Calculated properties

Fm3̄m sodium bromide (100) on a Fm3̄m cesium fluoride (100) substrate, coincidence cell 2 by r2SCAN+rVV10 with HSE06 band edges → valence band offset of the film with respect to the substrate 0.658 eV, conduction band offset of the film with respect to the substrate -1.35 eV
Fd3̄m zinc aluminate (110) contacted by Im3̄m iron (110), coincidence cell 2 by r2SCAN+rVV10 with HSE06 band edges (remark: this method failed a lab check: a barrier's change between two metals on one substrate) → Schottky barrier to the conduction band 2.33 eV, Schottky barrier to the valence band 3.71 eV
P3̄m1 magnesium bromide (0001) on a Fd3̄m silicon (111) substrate by r2SCAN+rVV10 with HSE06 band edges → valence band offset of the film with respect to the substrate -2.85 eV
Pm3̄m rubidium calcium fluoride (100) on an I4/mmm Rb₂CaH₄ (001) substrate, coincidence cell 2 by r2SCAN+rVV10 → work of separation per unit area 0.363 J/m², shortest interatomic distance across the interface 2.29 angstrom, interface dipole barrier -0.674 eV
platinum disulfide/platinum ditelluride bilayer by r2SCAN+rVV10 → binding energy per unit area 14.7 meV Å⁻², interfacial distance 3.56 angstrom, interfacial dipole step ΔV 0.193 eV
Fm3̄m copper (111) on a Pnma nickel monosilicide (011) substrate by r2SCAN+rVV10 → work of separation per unit area 3.02 J/m², shortest interatomic distance across the interface 2.20 angstrom, work function of the film minus that of the substrate 0.174 eV
Im3̄m niobium (110) on a Fm3̄m magnesium oxide (100) substrate, coincidence cell 2 by r2SCAN+rVV10 (remark: this method failed a lab check: work of separation) → work of separation per unit area 0.758 J/m²
P42/mnm MgF2(110) on C2/m Sc2Si2O7(010) by r2SCAN+rVV10 → work of separation per unit area 0.964 J/m², shortest interatomic distance across the interface 2.01 angstrom, interface dipole barrier 1.28 eV
Fm-3m CeO2(111) on Fd-3m Si(111) by r2SCAN+rVV10 → work of separation per unit area 3.10 J/m², shortest interatomic distance across the interface 1.66 angstrom, interface dipole barrier 0.106 eV
LaCsO₂ [R3̄m] by DFT (r2SCAN) → B0 71 GPa
Bi₃Sc₆Ca [P4mm] by DFT (r2SCAN) → largest atom-resolved magnetic moment 0.60 μB, magnetization 0.09 T, absolute DOS spin polarization at EF 7 %, energetic preference for ferromagnetism over the lowest-lying alternative ordering 8 meV per magnetic atom
P4₂/mnm chromium dioxide (110) on an I4₁/amd dimolybdenum nitride (001) substrate by r2SCAN+rVV10 → work of separation per unit area 3.19 J/m², shortest interatomic distance across the interface 2.06 angstrom, work function of the film minus that of the substrate 2.25 eV